Calculated properties

MgMn2Pt9 (#123) by SevenNet-l3i5 (machine-learned potential) => bulk modulus B 209 GPa
RbGaBr6 (P1) by DFT (PBEsol) => bulk modulus B 6 GPa
ordered Sn0.5Ge0.5S2 (#112) by MACE-MPA-0 (machine-learned potential) => bulk modulus B 23 GPa
Cu3Au-type Pt3Ge by DFT (r2SCAN) => bulk modulus B 229 GPa